DFT results

a-InGaO (In:Ga = 2:1), O atom (bonded to 3 In and 1 Ga at 1.85 to 2.28 Å), quenched, defect-free, sample ID 6; HSE06 on r²SCAN geometries (remark: such values missed their lab check; a learned potential made the glass); ¹⁷O C_Q: -3.24 MHz
a-GaZnO (Ga:Zn = 1:1), O atom (bonded to 2 Ga and 1 Zn; 3.81 Å from the defect) at interstitial H (charge -1; as a hydroxyl; nearest metals Ga at 2.5 Å, Zn at 2.6 Å, Zn at 2.7 Å, Ga at 2.7 Å and Ga at 3.6 Å); DFT (r2SCAN) (remark: such values missed their lab check; a learned potential made the glass; metals trap two of the electrons; includes a lasting rearrangement of the glass); ¹⁷O C_Q: -3.39 MHz; electric-field-gradient (EFG) asymmetry η: 0.82
a-InGaO (In:Ga = 1:2), O atom (bonded to 1 In and 2 Ga; 3.93 Å from the defect) at an O vacancy holding one H (charge -1; as H on metal; the missing O was bonded to 3 Ga; nearest metals Ga at 1.6 Å, Ga at 2.1 Å, Ga at 2.9 Å, In at 3.1 Å and In at 3.4 Å); HSE06 on r²SCAN geometries (remark: such values missed their lab check; a learned potential made the glass; metals trap two of the electrons, and in HSE06 such forms are almost never as stable as charge +1; includes a lasting rearrangement of the glass); ¹⁷O C_Q: 5.06 MHz
a-GaZnO (Ga:Zn = 2:1), O atom (bonded to 2 Ga and 1 Zn at 1.87 to 2.00 Å), quenched, defect-free, sample ID 5; HSE06 on r²SCAN geometries (remark: such values missed their lab check; a learned potential made the glass); ¹⁷O C_Q: 2.87 MHz
amorphous Ga-Zn oxide (Ga:Zn = 1:5), O atom (bonded to 1 Ga and 2 Zn; 3.76 Å from the defect) at an O vacancy (charge +2; the missing O was bonded to 4 Zn; nearest metals Zn at 1.9 Å, Zn at 2.0 Å, Zn at 2.3 Å, Zn at 2.4 Å and Ga at 2.9 Å); DFT (r2SCAN) (remark: such values missed their lab check; a learned potential made the glass); ¹⁷O C_Q: 3.68 MHz; electric-field-gradient (EFG) asymmetry η: 0.07
a-InGaO (In:Ga = 1:1), O atom (bonded to 3 Ga at 1.88 to 1.93 Å), quenched, defect-free, sample ID 7; HSE06 on r²SCAN geometries (remark: such values missed their lab check; a learned potential made the glass); ¹⁷O C_Q: 5.28 MHz
a-InZnO (In:Zn = 1:5), O atom (bonded to 2 In and 2 Zn; 3.29 Å from the defect) at an O vacancy (charge 0; the missing O was bonded to 4 Zn; nearest metals Zn at 1.6 Å, Zn at 1.7 Å, Zn at 1.8 Å, Zn at 2.0 Å and Zn at 3.4 Å); DFT (r2SCAN) (remark: such values missed their lab check; a learned potential made the glass); ¹⁷O C_Q: 2.89 MHz; electric-field-gradient (EFG) asymmetry η: 0.26
amorphous In-Ga-Zn oxide (In:Ga:Zn = 5:1:3), O atom (bonded to 3 In and 1 Zn at 1.98 to 2.27 Å), defect-free, quenched sample 6; HSE06 on r²SCAN geometries (remark: such values missed their lab check; a learned potential made the glass); ¹⁷O C_Q: -2.27 MHz
amorphous phase of In-Ga-Zn-O with 4:1:1 cation stoichiometry, O atom (of a hydroxyl; neighbours In at 2.23 Å (which has 5 O), In at 2.24 Å (6 O), In at 2.27 Å (6 O); H at 0.987 Å; 0.99 Å from the defect) at two interstitial H from a split H2 (charge 0; as one H on metal and a hydroxyl; the metals nearest to either H are In at 1.8 Å, In at 2.6 Å, In at 2.6 Å, In at 2.6 Å and In at 2.7 Å); LAK on r²SCAN geometries (remark: such values missed their lab check; a learned potential made the glass); ¹⁷O C_Q: -4.92 MHz; electric-field-gradient (EFG) asymmetry η: 0.53
amorphous phase of In-Ga-Zn-O with 2:3:1 cation stoichiometry, O atom (bonded to 1 Ga and 2 Zn; 3.37 Å from the defect) at an O vacancy holding two H (charge 0; as two H on metals; the missing O was bonded to 2 In and 1 Ga; nearest metals Ga at 1.8 Å, In at 2.1 Å, In at 2.5 Å, Ga at 3.0 Å and Zn at 3.0 Å); DFT (r2SCAN) (remark: such values missed their lab check; a learned potential made the glass); ¹⁷O C_Q: 4.56 MHz; electric-field-gradient (EFG) asymmetry η: 0.80
amorphous In-Ga-Zn oxide (In:Ga:Zn = 3:1:1), O atom (bonded to 1 In and 2 Ga; 3.21 Å from the defect) at interstitial H (charge -1; as a hydroxyl; nearest metals Ga at 2.4 Å, Zn at 2.5 Å, In at 2.6 Å, In at 2.8 Å and In at 2.9 Å); LAK on r²SCAN geometries (remark: such values missed their lab check; a learned potential made the glass; it may ionize in a larger cell; metals trap two of the electrons, and in HSE06 such forms are almost never as stable as charge +1; includes a lasting rearrangement of the glass); ¹⁷O C_Q: 4.28 MHz
a-GaZnO (Ga:Zn = 1:2), O atom (bonded to 1 Ga and 2 Zn; 3.36 Å from the defect) at interstitial H (charge -1; as H on metal; nearest metals Zn at 1.7 Å, Ga at 1.7 Å, Zn at 2.7 Å, Zn at 3.0 Å and Zn at 3.1 Å); HSE06 on r²SCAN geometries (remark: such values missed their lab check; a learned potential made the glass; usually not the lowest form at this charge); ¹⁷O C_Q: 5.54 MHz